Simulation summary

Cs2Pb2I2Cl3Br (Amm2); r2SCAN+SOC (remark: doubtful: the cell and its end members may not have kept one structure); formation energy referenced to the Amm2 phases of Cs2Pb2Cl5Br and Cs2Pb2I5Br: 6.852 meV/atom